Simulation summary

Crystal	Symmetry	System	Method	Remark	E_f [eV]
TiFeNiAl	F-43m	neutral Ni vacancy, 32-atom cell, from the pure elements	PBEsol	-	1.40
Ca2SnZn	P4/mmm, tetragonal	neutral Vac_Ca, 32-atom cell, from the pure elements	r2SCAN+D3(BJ)-ATM	-	1.80
ordered In0.5Ga0.5N	Cc, monoclinic	neutral Vac_In (site 1 of 2), 32-atom cell, from the pure elements	HSE06	doubtful: it includes the strain energy of another functional's geometry	6.12
CHfSZr	R3m, rhombohedral	neutral Vac_Hf, 28-atom cell, from the pure elements	HSE06	doubtful: it includes the strain energy of another functional's geometry	5.32
ordered Cs0.5K0.5InI2	P2/m, monoclinic	neutral Vac_In (site 2 of 2), 32-atom cell, from the pure elements	r²SCAN	-	1.10
AgGe2La2Pd	P-6m2, hexagonal	neutral Vac_Pd, 24-atom cell, from the pure elements	PBEsol	-	1.82
Mg3Si2	P4/mbm, tetragonal	neutral Kr_i, 40-atom cell, Si-rich	PET-OMAD-S (machine-learned potential)	-	4.03
Ag2CaSr2	P4/mbm, tetragonal	neutral Vac_Ca, 30-atom cell, from the pure elements	SevenNet-0 (machine-learned potential)	-	0.37